Simulation summary

HSE06 gives the yttrium-hafnium pair (Y$_{Zr}$–Hf$_{Zr}$) in m-ZrO$_{2}$ (charge +1, spin 1, about C1 symmetry, nucleus: O with 2 Zr at 2.18 to 2.20 Å and 1 Y at 2.37 Å, with the most spin) an oxygen-17 hyperfine interaction tensor eigenvalue closest to zero of 39.1 MHz, a ¹⁷O A-tensor eigenvalue of intermediate magnitude of 39.9 MHz, a ¹⁷O principal hyperfine coupling constant (largest in magnitude) of -144 MHz and a core-polarization contribution to the ¹⁷O isotropic hyperfine coupling constant of 51.9 MHz.

HSE06 predicts that the magnesium-germanium pair (Mg$_{Ga}$–Ge$_{Ga}$) in β-Ga$_{2}$O$_{3}$ (C2/m) (charge +1, spin 1/2, on the Ga site with 4 O at a mean 1.84 Å and the Ga site with 6 O at a mean 2.00 Å, about C1 symmetry, nucleus: O with 3 Ga at 1.91 to 2.04 Å, 2.34 Å from the atom with the most spin) has an oxygen-17 hyperfine interaction tensor eigenvalue closest to zero of -8.65 MHz, a ¹⁷O A-tensor eigenvalue of intermediate magnitude of -8.82 MHz, a ¹⁷O principal hyperfine coupling constant (largest in magnitude) of -196 MHz and a core-polarization contribution to the ¹⁷O isotropic hyperfine coupling constant of 53.8 MHz.

HSE06 predicts that S on O's site next to Zr on Si's site in α-quartz SiO2 (P3221) (charge +3, spin 1/2, about C1 symmetry, nucleus: O with 2 Si at 1.62 to 1.63 Å, 2.77 Å from the atom with the most spin) has an oxygen-17 hyperfine interaction tensor eigenvalue closest to zero of -13.3 MHz, a ¹⁷O A-tensor eigenvalue of intermediate magnitude of -13.4 MHz, a ¹⁷O principal hyperfine coupling constant (largest in magnitude) of -31.5 MHz and a core-polarization contribution to the ¹⁷O isotropic hyperfine coupling constant of 4.52 MHz.

HSE06 gives the fluorine-fluorine pair (F$_{O}$–F$_{O}$) in theta-Al$_{2}$O$_{3}$ (charge +1, spin 1/2, on the O site with 3 Al at a mean 1.83 Å and the O site with 3 Al at a mean 1.79 Å, about C1 symmetry, nucleus: O with 4 Al at 1.76 to 1.98 Å, 1.76 Å from the atom with the most spin) (remark: this charge is never the stable one) an oxygen-17 hyperfine interaction tensor eigenvalue closest to zero of -51.5 MHz, a ¹⁷O A-tensor eigenvalue of intermediate magnitude of -51.9 MHz, a ¹⁷O principal hyperfine coupling constant (largest in magnitude) of -71.4 MHz and a core-polarization contribution to the ¹⁷O isotropic hyperfine coupling constant of 4.12 MHz.

HSE06 gives the tantalum-sulfur pair (Ta$_{Hf}$–S$_{O}$) in monoclinic HfO$_{2}$ (charge -1, spin 1, on the O site with 3 Hf at a mean 2.08 Å, about C1 symmetry, nucleus: O with 3 Hf at 2.12 to 2.24 Å and 1 Ta at 2.16 Å, 2.16 Å from the atom with the most spin) an oxygen-17 hyperfine interaction tensor eigenvalue closest to zero of 0.84 MHz, a ¹⁷O A-tensor eigenvalue of intermediate magnitude of 4.65 MHz, a ¹⁷O principal hyperfine coupling constant (largest in magnitude) of -5.23 MHz and a core-polarization contribution to the ¹⁷O isotropic hyperfine coupling constant of 1.72 MHz.